Relaxed structures from a DFT study of the gas-phase ligand exchange Sc(MeCp)3 + Al(CH3)3 → Sc(MeCp)2(CH3) + Al(MeCp)(CH3)2

They can include metastable forms and fragments. Learned potentials proposed many of the starting structures.

A free molecule (13 C, 17 H and 1 Sc atoms, singlet), relaxed in ωB97X-D3(BJ):
31
pbc="F F F"
Sc 0.029 0.303 -0.196
C 1.744 -0.302 1.081
H 2.653 -0.617 0.54
H 1.416 -1.177 1.679
H 2.051 0.464 1.816
C 1.311 -2.692 -1.44
H 1.626 -3.282 -2.316
H 0.551 -3.28 -0.902
H 2.182 -2.575 -0.78
C 0.768 -1.355 -1.865
C 1.52 -0.177 -2.093
H 2.596 -0.077 -1.948
C 0.633 0.853 -2.507
H 0.91 1.878 -2.757
C -0.673 0.31 -2.546
H -1.582 0.845 -2.821
C -0.593 -1.045 -2.138
H -1.43 -1.741 -2.057
C -0.34 0.632 3.347
H 0.602 1.181 3.484
H -1.026 0.931 4.157
H -0.125 -0.44 3.466
C -0.956 0.928 2.01
C -0.796 2.115 1.251
H -0.132 2.942 1.51
C -1.653 2.051 0.118
H -1.756 2.813 -0.655
C -2.338 0.815 0.166
H -3.058 0.451 -0.567
C -1.895 0.116 1.319
H -2.238 -0.869 1.643

The products' complex (1 Al, 21 C, 30 H and 1 Sc atoms, singlet), relaxed in ωB97X-D3(BJ):
53
pbc="F F F"
Sc -1.117 -0.528 1.016
C 4.304 1.582 -3.298
H 3.626 1.953 -4.081
H 4.533 0.527 -3.525
H 5.251 2.142 -3.376
C 3.691 1.732 -1.932
C 2.388 2.089 -1.644
H 1.626 2.368 -2.376
C 2.177 1.984 -0.202
H 1.454 2.61 0.335
C 3.485 1.653 0.357
H 3.707 1.547 1.421
C 4.365 1.463 -0.689
H 5.402 1.129 -0.6
C -3.422 -2.241 -0.976
H -4.273 -1.728 -0.505
H -3.786 -3.213 -1.348
H -3.111 -1.654 -1.855
C -2.285 -2.432 -0.008
C -0.91 -2.574 -0.344
H -0.494 -2.509 -1.349
C -0.175 -2.797 0.84
H 0.904 -2.929 0.903
C -1.091 -2.799 1.925
H -0.843 -2.949 2.976
C -2.388 -2.594 1.397
H -3.312 -2.552 1.973
C -3.35 1.832 -0.481
H -2.599 2.331 -1.108
H -3.793 1.009 -1.063
H -4.151 2.562 -0.28
C -2.761 1.344 0.814
C -3.318 0.352 1.655
H -4.215 -0.228 1.435
C -2.534 0.266 2.838
H -2.714 -0.401 3.681
C -1.489 1.21 2.728
H -0.712 1.393 3.468
C -1.609 1.856 1.473
H -0.948 2.631 1.085
Al 1.402 0.093 -0.152
C 2.443 -1.367 -0.951
H 3.094 -1.863 -0.211
H 1.817 -2.151 -1.41
H 3.104 -0.974 -1.739
C -0.414 0.354 -1.13
H -1.444 -0.051 -1.156
H -0.516 1.441 -1.251
H 0.016 -0.036 -2.07
C 1.126 -0.188 1.891
H 2.056 -0.779 1.955
H 1.337 0.794 2.337
H 0.464 -0.711 2.609

The reactants' complex (1 Al, 21 C, 30 H and 1 Sc atoms, singlet), relaxed in ωB97X-D3(BJ):
53
pbc="F F F"
Sc -0.015 -1.802 -0.016
C 1.424 -2.095 3.132
H 2.347 -2.136 3.732
H 0.801 -2.952 3.426
H 0.894 -1.171 3.413
C 1.743 -2.121 1.661
C 2.12 -0.999 0.869
H 2.222 0.02 1.232
C 2.368 -1.444 -0.451
H 2.685 -0.824 -1.286
C 2.141 -2.845 -0.486
H 2.246 -3.491 -1.359
C 1.785 -3.259 0.82
H 1.548 -4.279 1.123
C 0.245 1.962 1.632
H -0.133 1.323 2.445
H 1.292 2.227 1.847
H -0.335 2.899 1.647
C 0.103 1.29 0.299
C 0.973 1.441 -0.822
H 1.988 1.843 -0.77
C 0.463 0.637 -1.885
H 0.916 0.53 -2.872
C -0.745 0.065 -1.47
H -1.469 -0.421 -2.124
C -0.965 0.46 -0.094
H -1.9 0.366 0.458
C -2.631 -1.835 2.306
H -3.036 -0.84 2.07
H -1.841 -1.712 3.064
H -3.441 -2.421 2.769
C -2.115 -2.526 1.073
C -1.224 -3.63 1.044
H -0.794 -4.115 1.92
C -1.012 -4.005 -0.309
H -0.378 -4.819 -0.659
C -1.768 -3.129 -1.122
H -1.814 -3.143 -2.212
C -2.45 -2.225 -0.271
H -3.111 -1.42 -0.591
Al 0.157 3.487 -1.627
C -1.797 3.438 -1.354
H -2.269 2.559 -1.825
H -2.091 3.44 -0.29
H -2.257 4.331 -1.814
C 0.811 3.434 -3.494
H 1.862 3.099 -3.567
H 0.776 4.444 -3.942
H 0.209 2.776 -4.144
C 1.204 4.69 -0.45
H 1.071 5.733 -0.793
H 0.909 4.673 0.613
H 2.289 4.487 -0.495

An intermediate (1 Al, 21 C, 30 H and 1 Sc atoms, singlet), relaxed in ωB97X-D3(BJ):
53
pbc="F F F"
Sc -0.929 -0.162 0.167
C -3.08 0.442 2.908
H -4.07 0.79 3.247
H -2.964 -0.599 3.243
H -2.325 1.052 3.428
C -2.959 0.565 1.414
C -2.5 1.702 0.7
H -2.116 2.617 1.153
C -2.613 1.448 -0.686
H -2.327 2.128 -1.488
C -3.164 0.151 -0.842
H -3.387 -0.344 -1.788
C -3.381 -0.385 0.446
H -3.813 -1.361 0.665
C 4.158 0.996 1.144
H 4.384 0.121 0.512
H 4.502 0.775 2.166
H 4.756 1.837 0.756
C 2.692 1.316 1.126
C 1.785 1.115 2.149
H 2.01 0.662 3.118
C 0.488 1.55 1.719
H -0.407 1.573 2.343
C 0.604 2.053 0.421
H -0.142 2.612 -0.143
C 1.976 1.865 -0.004
H 2.457 2.575 -0.686
C -1.955 -3.412 -0.758
H -3.007 -3.2 -0.517
H -1.795 -3.176 -1.822
H -1.802 -4.497 -0.638
C -1.012 -2.641 0.125
C 0.32 -2.272 -0.197
H 0.814 -2.448 -1.152
C 0.889 -1.611 0.911
H 1.885 -1.178 0.959
C -0.081 -1.589 1.948
H 0.046 -1.151 2.937
C -1.24 -2.236 1.467
H -2.16 -2.396 2.027
Al 1.62 0.64 -1.722
C 1.703 2.01 -3.147
H 0.997 2.842 -2.97
H 2.71 2.457 -3.223
H 1.462 1.598 -4.143
C -0.279 -0.083 -2.189
H -1.033 -0.847 -1.916
H 0.274 -0.635 -2.974
H -0.819 0.718 -2.711
C 2.981 -0.785 -1.829
H 2.808 -1.423 -2.716
H 3.973 -0.321 -1.975
H 3.068 -1.457 -0.961
